DFT-PBE predicts that hcp tantalum metal (P6₃/mmc) (remark: doubtful: it includes the strain energy of another functional's geometry) has an energy relative to bcc of 273.5 meV/atom.